Computed values

Compound; Case; Method; Result
tantalum substituted for molybdenum at the (112)[11̄0] symmetrical tilt grain boundary in C11b-structured MoSi₂; solute at its minimum-energy site, area per solute 0.82 nm²; r2SCAN meta-GGA; "shortest Ta-Si distance from the solute 2.60 Å; shortest Ta-Mo distance from the solute 3.38 Å; Bader charge of the Ta solute 1.02 e; Voronoi volume of the Ta solute 15.9 Å³"
tantalum substituted for silicon at the (011) twin boundary in C54-structured TiSi₂; most stable site, one solute atom per 1.13 nm², with a the shortest axis and c the longest; r2SCAN meta-GGA; "shortest Ta-Si distance from the solute 2.49 Å; shortest Ta-Ti distance from the solute 2.59 Å; Bader charge of the Ta solute 0.39 e; Voronoi volume of the Ta solute 14.7 Å³"